Simulation summary

compound	case	theory	remark	result
the aqueous reaction H2O2 + H14OSi9 (SMILES O[Si]12[SiH2][SiH]3[SiH2][SiH]([SiH2][SiH]1[SiH2]3)[SiH2]2) → H2O + H14O2Si9 (SMILES O[Si]12O[SiH2][SiH]3[SiH2][SiH]([SiH2][SiH]1[SiH2]3)[SiH2]2)	undissociated molecules at 1 mol/L in pure water, no explicit solvent	ωB97M-V/SMD//B3LYP-D4	checked against only a few measurements	ΔG_rxn at 25 °C -508.2 kJ/mol; electronic energy difference ΔEel (products minus reactants) -525.0 kJ/mol
formation of SiH₂(OH)₂ and SbH₃ from H₂O and SiH₂(OH)(SbH₂) in aqueous solution	in pure water, 1 M undissociated molecules, continuum solvation only	LC-ωPBE-D3(BJ)/SMD//B3LYP-D4	checked against only a few measurements	ΔG_rxn at 25 °C -77.3 kJ/mol
formation of GeF₃(GeH₃) and GeH₄ from HF and GeF₂(GeH₃)₂ in aqueous solution	in pure water, 1 M undissociated molecules, continuum solvation only	LC-ωPBE-D3(BJ)/SMD//B3LYP-D4	checked against only a few measurements; the continuum hydrates HF too weakly	ΔG_rxn at 25 °C -38.8 kJ/mol
reaction between H₂O₂ and Zn(OH)(OGa(OH)₂(H₂O))(H₂O)₂ in water yielding Ga(OH)₂(OOH)(H₂O) and Zn(OH)₂(H₂O)₂	in pure water, 1 M undissociated molecules, continuum solvation only	r2SCAN-D4/SMD//B3LYP-D4	checked against only a few measurements	ΔG_rxn at 25 °C 79.7 kJ/mol
aqueous reaction H3PO4 + Si(OH)3(NHSi(OH)3) → Si(OH)3(NH2) + Si(OH)3(OP(O)(OH)2)	in pure water, 1 M undissociated molecules, continuum solvation only	ωB97M-V/C-PCM//B3LYP-D4	checked against only a few measurements	ΔG_rxn at 25 °C -38.4 kJ/mol
the aqueous reaction H2O + Si(GeH3)(SiH3)2(SiH2OH) → SiH2(OH)2 + SiH(GeH3)(SiH3)2	undissociated molecules at 1 mol/L in pure water, no explicit solvent	DLPNO-CCSD(T)/CBS//B3LYP-D4 plus ωB97M-V/SMD solvation	checked against only a few measurements	ΔG_rxn at 25 °C -98.4 kJ/mol
formation of Si(OH)₂(GeH₃)(SiH₃) and H₂ from H₂O and SiH(OH)(GeH₃)(SiH₃) in aqueous solution	in pure water, 1 M undissociated molecules, continuum solvation only	r2SCAN-D4/SMD//B3LYP-D4	checked against only a few measurements	ΔG_rxn at 25 °C -78.7 kJ/mol
formation of H₂ and GeF(OH)(SiH₃)₂ from H₂O and GeHF(SiH₃)₂ in aqueous solution	in pure water, 1 M undissociated molecules, continuum solvation only	ωB97M-V/SMD//B3LYP-D4	checked against only a few measurements	ΔG_rxn at 25 °C -14.7 kJ/mol; electronic energy difference ΔEel (products minus reactants) -3.2 kJ/mol
the aqueous reaction H2O2 + Ti(OH)3(OTiF(OH)2) → TiF(OH)2(OOH) + Ti(OH)4	undissociated molecules at 1 mol/L in pure water, no explicit solvent	PBE0-D3(BJ)/SMD//B3LYP-D4	checked against only a few measurements	ΔG_rxn at 25 °C 10.9 kJ/mol
formation of SiF(CH₃)₂(OSiH₃) and SiH₃(OH) from Si(CH₃)₂(OSiH₃)₂ and HF in aqueous solution	in pure water, 1 M undissociated molecules, continuum solvation only	ωB97M-V/C-PCM//B3LYP-D4	checked against only a few measurements	ΔG_rxn at 25 °C -30.3 kJ/mol
formation of SiHCl(SiH₃)₂ and SiH₄ from HCl and SiH(SiH₃)₃ in aqueous solution	in pure water, 1 M undissociated molecules, continuum solvation only	ωB97M-V/SMD//B3LYP-D4	checked against only a few measurements	ΔG_rxn at 25 °C -77.0 kJ/mol; electronic energy difference ΔEel (products minus reactants) -73.9 kJ/mol
formation of InCl₂(ONH₂)(H₂O) and H₂O from H₂O₂ and InCl₂(NH₂)(H₂O) in aqueous solution	in pure water, 1 M undissociated molecules, continuum solvation only	ωB97M-V/SMD//B3LYP-D4	checked against only a few measurements	ΔG_rxn at 25 °C -68.0 kJ/mol; electronic energy difference ΔEel (products minus reactants) -90.6 kJ/mol